Calculated properties

## CaCo6Sb4 (P-6m2), Ge substituting for Sb (9-fold site), 1 in 12
DFT (PBEsol) results
length of lattice vector a: 7.117 Å
c-axis length: 3.828 Å
mean distance between the dopant and its 9 nearest neighbours: 2.386 Å
relative variation of the volume per atom: -1.613 %

## Y6RhZn5 (Cmmm)
DFT (r2SCAN) results
length of lattice vector a: 4.994 Å
lattice parameter b: 14.97 Å
c-axis length: 7.085 Å
density: 6.038 g/cm³
mean NN distance: 3.021 Å
minimum interatomic distance: 2.993 Å

## andalusite (Al2SiO5), point defect Bi_Si, 1 out of 4
hybrid DFT (HSE06) results
length of lattice vector a: 7.862 Å
lattice parameter b: 8.023 Å
c-axis length: 5.702 Å
mean distance between the dopant and its 4 nearest neighbours: 2.008 Å
relative variation of the volume per atom: 5.226 %

## thortveitite-type Sc2Ge2O7 (C2/m), Te substituting for Ge, 1 in 6
DFT (r2SCAN) results
length of lattice vector a: 6.639 Å
lattice parameter b: 8.526 Å
c-axis length: 4.881 Å
mean distance between the dopant and its 4 nearest neighbours: 1.971 Å
relative variation of the volume per atom: -0.506 %

## Ta3Mo5 (P4/mmm)
DFT (r2SCAN) results
length of lattice vector a: 6.404 Å
c-axis length: 3.197 Å

## Ag4Zn (C2/m, no. 12), point defect In_Zn, 1 out of 7
DFT (r2SCAN) results
length of lattice vector a: 4.848 Å
lattice parameter b: 14.89 Å
c-axis length: 2.930 Å
mean distance between the dopant and its 12 nearest neighbours: 2.915 Å
relative variation of the volume per atom: 1.370 %

## MgBeZn2O4 (I-42m)
DFT (r2SCAN) results
length of lattice vector a: 4.389 Å
c-axis length: 8.616 Å
density: 4.564 g/cm³
mean NN distance: 1.786 Å
minimum interatomic distance: 1.675 Å

## HfSnSSe3 (P3m1, no. 156)
r²SCAN+D3(BJ) results
length of lattice vector a: 3.751 Å
c-axis length: 24.61 Å